Simulation summary

formula; system; theory; remark; result
amorphous HfO2 surface with OH at an areal density of 6.7 nm⁻²; "surface Hf atom (bonded to 6 O, and to N of the adsorbate; 3.2 Å below the adsorbate-free surface's top heavy atom) beside intact adsorbed BuNH2, at a coverage of 0.84/nm²"; PBEsol ΔSCF on r2SCAN+rVV10 geometries; "its lab check passed, but had no case like this; one small patch, and a learned potential made the glass; its calibration, in a metal, may not carry over; less sure for a transition metal in a compound"; Hf 4f7/2 binding energy (referenced to the vacuum level of the adsorbate-free surface, calibrated to one measured line) 20.37 eV
amorphous SiO2 surface with OH at an areal density of 4.1 nm⁻²; Hf atom (bonded to 4 O, and to O of the surface) of intact adsorbed Hf(OMe)4, at a coverage of 0.69/nm²; r2SCAN ΔSCF on r2SCAN+rVV10 geometries; "its lab check passed, but had no case like this; one small patch, and a learned potential made the glass; the surface is metastable, as it has a lower form; its calibration, in a metal, may not carry over; less sure for a transition metal in a compound"; Hf 4f7/2 binding energy (referenced to the vacuum level of the adsorbate-free surface, calibrated to one measured line) 21.99 eV
bare TiN(100) surface; "Hf atom (in C6H18HfN3; bonded to 3 N, and to N of the surface) of the adsorbed product of the step Hf(NMe2)4 → Hf(NMe2)3* + NMe2*, at a coverage of 0.86/nm²"; r2SCAN ΔSCF on r2SCAN+rVV10 geometries; "its lab check passed, but had no case like this; the program warned about the relaxation's electronic state; its calibration, in a metal, may not carry over; the product may have lower forms; less sure for a transition metal in a compound"; binding energy of the Hf 4f7/2 photoemission line (zero at the Fermi level, calibrated using one measured line) 15.53 eV
hydroxylated monoclinic ZrO2(-111) surface (4.5 bridging OH/nm²); "Hf atom (in C7H11HfN; bonded to N and 5 C, and to 2 O of the surface) of the adsorbed product of the step O-H* + O-Hf(C5H5)(NMe2)2* → (O)2Hf(C5H5)(NMe2)* + HNMe2 (earlier: HfCp(NMe2)3 binds at O-H and loses NMe2 as HNMe2), at a coverage of 0.75/nm²"; HSE06 ΔSCF on r2SCAN+rVV10 geometries; "its lab check passed, but had no case like this; its calibration, in a metal, may not carry over; the product may have lower forms; less sure for a transition metal in a compound"; Hf 4f7/2 binding energy (referenced to the vacuum level of the adsorbate-free surface, calibrated to one measured line) 20.45 eV
β-Si3N4(0001) (6.0 NH2/nm², 6.0 NH/nm²); "Hf atom (in C6H23HfN6Ti; bonded to 3 N, and to 4 N of the surface) of the adsorbed product of the step Hf-N-H* + Ti(NMe2)4 → Hf-N-Ti(NMe2)3* + HNMe2 (earlier: HfCl4 binds at N-H and loses Cl as HCl, then NH3 replaces the grafted group's Cl with NH2, releasing HCl (three times)), at a coverage of 0.67/nm²"; HSE06 ΔSCF on r2SCAN+rVV10 geometries; "its lab check passed, but had no case like this; its calibration, in a metal, may not carry over; the product may have lower forms; less sure for a transition metal in a compound"; Hf 4f7/2 binding energy (referenced to the vacuum level of the adsorbate-free surface, calibrated to one measured line) 19.04 eV
pristine copper (111) substrate; Hf atom (bonded to 4 Cl, and to 4 Cu of the surface) of intact adsorbed HfCl4, at a coverage of 1.14/nm²; r2SCAN ΔSCF on r2SCAN+rVV10 geometries; "its lab check passed, but had no case like this; its calibration, in a metal, may not carry over; less sure for a transition metal in a compound"; binding energy of the Hf 4f7/2 photoemission line (zero at the Fermi level, calibrated using one measured line) 15.99 eV
bare C54-TiSi2(001); Hf atom (bonded to 3 N and 2 C, and to 2 Si of the surface) of intact adsorbed HfCp(NMe2)3, coverage 0.64 per nm²; PBEsol ΔSCF on r2SCAN+rVV10 geometries; "its lab check passed, but had no case like this; the thin slab distorts; the surface is metastable, as it has a lower form; partly dissociated, with a bond stretched by over 18%; its calibration, in a metal, may not carry over; less sure for a transition metal in a compound"; binding energy of the Hf 4f7/2 photoemission line (zero at the Fermi level, calibrated using one measured line) 15.35 eV
hydroxylated α-Al2O3(0001), with 15.3 bridging OH per nm²; "Hf atom (in Cl2Hf; bonded to 2 Cl, and to 4 O of the surface) of the adsorbed product of the step O-H* + O-HfCl3* → (O)2HfCl2* + HCl (earlier: HfCl4 binds at O-H and loses Cl as HCl), coverage 0.73 per nm²"; r2SCAN ΔSCF on r2SCAN+rVV10 geometries; "its lab check passed, but had no case like this; its calibration, in a metal, may not carry over; the product may have lower forms; less sure for a transition metal in a compound"; Hf 4f7/2 binding energy (referenced to the vacuum level of the adsorbate-free surface, calibrated to one measured line) 20.55 eV
gaseous hafnium tetrabromide (HfBr4); Hf atom (bonded to 4 Br), isolated gas-phase molecule; r2SCAN ΔSCF on r2SCAN+rVV10 geometries; "its lab check passed, but lacked some of these elements; its calibration, in a metal, may not carry over; less sure for a transition metal in a compound"; Hf 4f7/2 CEBE (vs. vacuum, calibrated to one measured line) 23.88 eV
bare MgO(100); Hf atom (bonded to 4 Cl, and to O of the surface) of intact adsorbed HfCl4, coverage 0.71 per nm²; r2SCAN ΔSCF on r2SCAN+rVV10 geometries; "its lab check passed, but had no case like this; its calibration, in a metal, may not carry over; a bond of the surface opens; less sure, as electrons probably drifted into a level that the hole pulls down; less sure for a transition metal in a compound"; Hf 4f7/2 binding energy (referenced to the vacuum level of the adsorbate-free surface, calibrated to one measured line) 21.82 eV
dimerized (100) face of Si0.5Ge0.5, each dimer carrying OH on its silicon atom and H on its germanium atom, with the OH groups zigzagging from side to side along the row; "Hf atom (in Cl3Hf; bonded to 3 Cl, and to O of the surface) of the adsorbed product of the step O-H* + HfCl4 → O-HfCl3* + HCl, at a coverage of 0.82/nm²"; r2SCAN ΔSCF on r2SCAN+rVV10 geometries; "its lab check passed, but had no case like this; one random arrangement of the alloy; its calibration, in a metal, may not carry over; the product may have lower forms; less sure, as electrons probably drifted into a level that the hole pulls down; less sure for a transition metal in a compound"; Hf 4f7/2 binding energy (referenced to the vacuum level of the adsorbate-free surface, calibrated to one measured line) 21.91 eV
unfunctionalized (10-10) face of ZnO in the wurtzite structure; "Hf atom (in C6H18HfN3; bonded to 3 N, and to 2 O of the surface) of the adsorbed product of the step Hf(NMe2)4 → Hf(NMe2)3* + NMe2*, at a coverage of 0.75/nm²"; PBEsol ΔSCF on r2SCAN+rVV10 geometries; "its lab check passed, but had no case like this; its calibration, in a metal, may not carry over; the product may have lower forms; less sure for a transition metal in a compound"; Hf 4f7/2 binding energy (referenced to the vacuum level of the adsorbate-free surface, calibrated to one measured line) 20.91 eV
pristine ruthenium (0001) substrate; Hf atom (bonded to 4 O, and to Ru of the surface) of intact adsorbed Hf(OMe)4, at a coverage of 0.99/nm²; r2SCAN ΔSCF on r2SCAN+rVV10 geometries; "its lab check passed, but had no case like this; its calibration, in a metal, may not carry over; less sure for a transition metal in a compound"; binding energy of the Hf 4f7/2 photoemission line (zero at the Fermi level, calibrated using one measured line) 15.22 eV
bare Mo(110); Hf atom (bonded to 2 H and 8 C, and to 3 Mo of the surface) of intact adsorbed HfCp2Me2, coverage 0.89 per nm²; PBEsol ΔSCF on r2SCAN+rVV10 geometries; "its lab check passed, but had no case like this; partly dissociated, with a bond stretched by over 18%; its calibration, in a metal, may not carry over; at best metastable, as a reacted form is lower; less sure for a transition metal in a compound"; binding energy of the Hf 4f7/2 photoemission line (zero at the Fermi level, calibrated using one measured line) 15.11 eV